Computed values

## Sb2S3 in R-3m, No. 166, two-dimensional (2D) nanosheet, 2 layers
r²SCAN+D4 results
ionisation energy: 5.8 eV

## monoclinic NaN3(100) surface, 14.8 Å film
GGA-PBEsol results
⟨dNN⟩: 1.503 Å
z_max − z_min of the slab's atomic positions: 12.66 Å
smallest interatomic separation: 1.176 Å

## 3R-MoS2 in R3m, sheet, 1 layer
r²SCAN+rVV10 results
CBM depth below vacuum: 4.2 eV
lab value: MoS2 (P63/mmc): electron affinity = 4 eV

## CuGaTe2 in R3m, No. 160, P_Te center (next to 1 Cu and 3 Ga), 12.5% P
revPBE results
remark: doubtful: the average over energy may be far from the value at the Fermi level itself, and can even change the other way
electronic DOS in a window of about ±0.4 eV centered on the Fermi energy: 0.186 states/eV per atom

## Sb2SeTe2 in R3m, sheet, 2 layers
HSE06@PBE results
remark: doubtful
CBM depth below vacuum: 4.7 eV

## Ru2Al3, slab cut parallel to the (001) plane, about 7 Å thick, with Ge for the outermost Al
PW91 results
calculated band gap: 0.0 eV

## TaWMo2P4 in Amm2
PBEsol+SOC results
electronic DOS in a window of about ±0.4 eV centered on the Fermi energy: 0.453 states/eV per atom

## YSc2In2N5 in R3m, No. 160, neutral Y_In center (site 1 of 2), 30-atom cell, from the pure elements
MACE-MPA-0 (machine-learned potential) results
formation energy E_f: -4.1 eV